With r2SCAN, we obtain for MnFe₂Ni in I4/mmm a lightness in the CIE L*a*b* color space of 81, a CIELAB a* of 2, a color parameter b* of -3 and a chroma C* of 4. Calculations on La₂CoP in Amm2 with r2SCAN yield an interband contribution to ε2 at 0.5 eV of 37, an interband contribution to ε2 at 0.75 eV of 23, an interband contribution to ε2 at 1 eV of 32, an interband contribution to ε2 at 1.25 eV of 30, an interband contribution to ε2 at 1.5 eV of 22 and an interband contribution to ε2 at 2 eV of 14. With r2SCAN+rVV10, we obtain for Cs₄PaO₅ in I4 an average atomic basin volume of cesium from Bader analysis of 33.6 Å³, an average atomic basin volume of protactinium from Bader analysis of 17.9 Å³ and an average atomic basin volume of oxygen from Bader analysis of 17.2 Å³. Calculations on PuOs2 in Fd-3m with r2SCAN yield an average atomic basin volume of plutonium from Bader analysis of 17.9 Å³ and an average atomic basin volume of osmium from Bader analysis of 18.1 Å³. Calculations on Pt₉Zn₂Ga in P4/mmm with r2SCAN yield an absolute value of eQV_zz/h at the gallium nucleus of 0.767 MHz and a position of the highest-frequency peak in the gallium NQR spectrum of 0.384 MHz. With r2SCAN, we obtain for YPd₆Au₂ in P4₂/mnm a 400–700 nm absorption cross section per volume of a sphere in water in the small-particle limit of 17 μm²/μm³ and a 700–1350 nm absorption cross section per volume of a sphere in water in the small-particle limit of 6.0 μm²/μm³. Calculations on SrYZn₁₀ in Pmmm with r2SCAN yield a width of the photon-energy range with hyperbolic dispersion of 0.00 eV and an average interband ε₂ between 800 and 2500 nm of 26. With r2SCAN, we obtain for Y5GaS4 in I4/m a N_4d(EF) of Y in states/(eV·Y atom) of 0.44, a N_4s(EF) of Ga in states/(eV·Ga atom) of 0.004, a N_4p(EF) of Ga in states/(eV·Ga atom) of 0.26 and a N_3p(EF) of S in states/(eV·S atom) of 0.057. With r2SCAN+SOC, we obtain for HgZn2Se3 in Cc a ΔSO of 0.33 eV, a SOC-induced valence-band spin splitting of 0.00 meV, a spin-splitting coefficient αVB of 0.09 eV Å and a conduction-band spin splitting of 0.00 meV. Calculations on Cs₂PrNdS₄ in P2/m with r2SCAN+rVV10 yield a nearest-neighbour Nd–S distance of 2.87 Å, a nearest-neighbour Pr–S distance of 2.88 Å and a nearest-neighbour Cs–S distance of 3.49 Å. With r2SCAN, we obtain for Ti2AgC in R-3m a lightness in the CIE L*a*b* color space of 69, a CIELAB a* of -1, a color parameter b* of 0.00 and a chroma C* of 2. With r2SCAN shifted to the HSE06 gap, we obtain for Li₄SrBr₆ in Cmcm an energy at which direct absorption first reaches 1 per micrometre of 5.97 eV, a calculated blueshift of the absorption onset from the bandgap of 0.31 eV, an energy at which direct absorption first reaches 10 per micrometre of 6.48 eV, a coefficient of direct absorption for 589 nm light of 0.00 per μm and an ideal solar cell efficiency for a 0.5 μm thick absorber with direct absorption only of 0.0 %. Calculations on KZn₂NpCl₈ in R-3 with r2SCAN+U yield a volume per atom of 28 Å³/atom. Calculations on Nb₃AsP₆O₂₄ in R3 with r2SCAN yield a me* of 8.00 m_e. With r2SCAN, we obtain for ZrCu₂Zn₃ in P6/mmm an optical dielectric constant (real part, 633 nm) of -6.8 and an imaginary dielectric function ε2(633 nm) of 14. Calculations on Pd in Fm-3m with r2SCAN yield an average atomic basin volume of palladium from Bader analysis of 15.0 Å³. Calculations on DyH3 in P-3c1 with r2SCAN yield a lightness in the CIE L*a*b* color space of 58, a CIELAB a* of 1, a color parameter b* of -5 and a chroma C* of 5. With r2SCAN+U, we obtain for MnAsO₄·H₂O in C2/c an average atomic basin volume of manganese from Bader analysis of 8.2 Å³, an average atomic basin volume of hydrogen from Bader analysis of 1.6 Å³, an average atomic basin volume of arsenic from Bader analysis of 7.5 Å³ and an average atomic basin volume of oxygen from Bader analysis of 15.4 Å³. Calculations on TiTa₁₄Nb in Cmmm with r2SCAN yield a reflectivity at 450 nm of 42 %, a reflectivity at 550 nm of 35 %, a reflectivity at 633 nm of 56 % and a reflectivity at 650 nm of 62 %. With r2SCAN, we obtain for Fe₃IrPt₆ in P2₁/m an electronic DOS at the Fermi energy of 0.72 per eV per atom. Calculations on Na₃BiHg₂O₆ in C2/m with r2SCAN yield a me* of 0.31 m_e. With r2SCAN, we obtain for Zn₂Ga in Pnma an intraband plasma frequency of 8.32 eV, an RMS Fermi velocity of 13.7 ×10⁵ m/s, a resistivity–mean free path product (ρλ) of 10.4 ×10⁻¹⁶ Ω m², a smallest principal plasma frequency of 6.08 eV, a max. plasma freq. of 9.31 eV and a resistivity × MFP along the best axis of 8.43 ×10⁻¹⁶ Ω m². With r2SCAN+rVV10 shifted to the HSE06 gap, we obtain for TlSrSmBr₆ in P-31c a RI at 589 nm (polarization ⊥ c) of 1.91 and a refractive index nc at 589 nm of 1.88. Calculations on V₂NiRh in I4/mmm with r2SCAN yield an intraband plasma frequency of 6.10 eV, an RMS Fermi velocity of 4.42 ×10⁵ m/s, a resistivity–mean free path product (ρλ) of 6.29 ×10⁻¹⁶ Ω m², a smallest principal plasma frequency of 6.05 eV, a max. plasma freq. of 6.13 eV and a resistivity × MFP along the best axis of 6.04 ×10⁻¹⁶ Ω m².